| compound | space group | theory | result |
|---|---|---|---|
| Hf₃NbSn₂C₂ | P3m1, #156 | DFT (r2SCAN) | mean Bader basin volume (Hf) 13.6 Å³; mean Bader basin volume (Nb) 14.4 Å³; mean Bader basin volume (Sn) 26.4 Å³; mean Bader basin volume (C) 13.5 Å³ |
| PdPt9Ga2 | P4/mmm | DFT (r2SCAN) | mean Bader basin volume (Pd) 13.7 Å³; mean Bader basin volume (Pt) 16.3 Å³; mean Bader basin volume (Ga) 10.1 Å³ |
| Nb₂Se₂ICl | Imm2, #44 | r2SCAN+rVV10 | mean Bader basin volume (Nb) 14.6 Å³; mean Bader basin volume (Se) 27.1 Å³; mean Bader basin volume (I) 35.6 Å³; mean Bader basin volume (Cl) 26.1 Å³ |
| YMnF₅ | C2/c, #15 | r2SCAN+U | mean Bader basin volume (Y) 12.3 Å³; mean Bader basin volume (Mn) 10.4 Å³; mean Bader basin volume (F) 16.7 Å³ |
| BaSnS2 | Pm | r2SCAN+rVV10 | mean Bader basin volume (Ba) 25.6 Å³; mean Bader basin volume (Sn) 25.1 Å³; mean Bader basin volume (S) 30.4 Å³ |
| chromium(III) fluoride (CrF₃) | Fd3̄m, #227 | r2SCAN+U | mean Bader basin volume (Cr) 7.5 Å³; mean Bader basin volume (F) 14.2 Å³ |
| Ba₂Au₃ZnBi₄ | P4̄m2, #115 | r2SCAN+rVV10 | mean Bader basin volume (Ba) 28.8 Å³; mean Bader basin volume (Au) 28.3 Å³; mean Bader basin volume (Zn) 19.8 Å³; mean Bader basin volume (Bi) 30.6 Å³ |
| MnZrTiSe₄ | Cm, #8 | DFT (r2SCAN) | mean Bader basin volume (Mn) 12.2 Å³; mean Bader basin volume (Zr) 13.7 Å³; mean Bader basin volume (Ti) 11.0 Å³; mean Bader basin volume (Se) 28.8 Å³ |
| Ba₂CuPuO₆ | I4/m, #87 | r2SCAN+U | mean Bader basin volume (Ba) 22.4 Å³; mean Bader basin volume (Cu) 9.0 Å³; mean Bader basin volume (Pu) 13.3 Å³; mean Bader basin volume (O) 13.0 Å³ |
| quadruple perovskite AgCu₃V₄O₁₂ | - | DFT (r2SCAN) | mean Bader basin volume (Ag) 14.0 Å³; mean Bader basin volume (Cu) 9.1 Å³; mean Bader basin volume (V) 6.5 Å³; mean Bader basin volume (O) 10.3 Å³ |
| Mg₂Mn₃O₈ | R3m, #160 | r2SCAN+U | mean Bader basin volume (Mg) 4.9 Å³; mean Bader basin volume (Mn) 6.8 Å³; mean Bader basin volume (O) 13.7 Å³ |
| ordered CaTe₀.₈S₀.₂ | Immm, #71 | r2SCAN+rVV10 | mean Bader basin volume (Ca) 14.5 Å³; mean Bader basin volume (Te) 47.7 Å³; mean Bader basin volume (S) 37.7 Å³ |
| C₇H₅Cl₃O | P2₁/c, #14 | r2SCAN+rVV10 | mean Bader basin volume (C) 9.4 Å³; mean Bader basin volume (H) 6.1 Å³; mean Bader basin volume (O) 12.8 Å³; mean Bader basin volume (Cl) 29.2 Å³ |
| Ca4Mg3H14 | P-62m | DFT (r2SCAN) | mean Bader basin volume (Ca) 13.3 Å³; mean Bader basin volume (Mg) 5.6 Å³; mean Bader basin volume (H) 11.3 Å³ |
| yttrium metaborate (YB₃O₆) | Ibam, #72 | DFT (r2SCAN) | mean Bader basin volume (Y) 12.4 Å³; mean Bader basin volume (B) 1.3 Å³; mean Bader basin volume (O) 13.6 Å³ |
| CaMg₃Ag₂ | P6/mmm, #191 | DFT (r2SCAN) | mean Bader basin volume (Ca) 16.8 Å³; mean Bader basin volume (Mg) 11.1 Å³; mean Bader basin volume (Ag) 43.5 Å³ |
| Ti₃SnB | P6₃/mmc, #194 | DFT (r2SCAN) | mean Bader basin volume (Ti) 11.6 Å³; mean Bader basin volume (Sn) 29.5 Å³; mean Bader basin volume (B) 13.4 Å³ |
| CsSmS₂ | P6₃/mmc, #194 | r2SCAN+rVV10 | mean Bader basin volume (Cs) 35.8 Å³; mean Bader basin volume (Sm) 18.1 Å³; mean Bader basin volume (S) 32.8 Å³ |
| CaLaAuSe₃ | P2₁/m, #11 | r2SCAN+rVV10 | mean Bader basin volume (Ca) 14.3 Å³; mean Bader basin volume (La) 21.2 Å³; mean Bader basin volume (Au) 22.6 Å³; mean Bader basin volume (Se) 33.0 Å³ |
| CuAs₂O₆ | C2/m, #12 | r2SCAN+U | mean Bader basin volume (Cu) 9.4 Å³; mean Bader basin volume (As) 5.8 Å³; mean Bader basin volume (O) 11.4 Å³ |
| α-PbO | P4/nmm | r2SCAN+rVV10 | mean Bader basin volume (Pb) 25.7 Å³; mean Bader basin volume (O) 13.9 Å³ |
| NaMg₂AlTe₄ | Pmn2₁, #31 | r2SCAN+rVV10 | mean Bader basin volume (Na) 10.9 Å³; mean Bader basin volume (Mg) 7.7 Å³; mean Bader basin volume (Al) 8.1 Å³; mean Bader basin volume (Te) 58.7 Å³ |
| Cs₄MnSbCl₁₂ | P4/mmm, #123 | r2SCAN+U+rVV10 | mean Bader basin volume (Cs) 35.3 Å³; mean Bader basin volume (Mn) 9.5 Å³; mean Bader basin volume (Sb) 12.4 Å³; mean Bader basin volume (Cl) 30.7 Å³ |
| GeSbP | Pm, #6 | r2SCAN+rVV10 | mean Bader basin volume (Ge) 18.4 Å³; mean Bader basin volume (Sb) 32.5 Å³; mean Bader basin volume (P) 25.4 Å³ |